Calculated properties

| Crystal | Symmetry | Functional | Result |
|---|---|---|---|
| h-magnesium monoxide | P63/mmc | r²SCAN | electron DOS effective mass 0.38 m_0; CB effective density of states at 300 K 5.8e+18 per cm³; mh* 1.1 m_0; m*_DOS,h 1.3 m_0; VB effective density of states at 300 K 3.7e+19 per cm³; splitting of the top two valence bands 0.68 eV |
| cadmium hydroxide chloride | P63mc | r2SCAN+rVV10 | dE_g/dP 39.7 meV/GPa; calculated ∂Eg/∂(ln V) -1.87 eV; calculated V(∂Eg^dir/∂V) -1.87 eV; bulk modulus (K) 47.1 GPa |
| ZrPd4As2 | P42/mnm | r²SCAN | Fermi-level density of states 0.76 per eV per atom |
| Bi2Ca2Zn | Ibam | r2SCAN+rVV10 | solar absorptance αs (opaque) 59 %; visible light transmittance of a 10 nm film 25 %; width of the energy range where the principal components of Re ε differ in sign 0.00 eV; mean interband ε″ (800–2500 nm) 1.9 |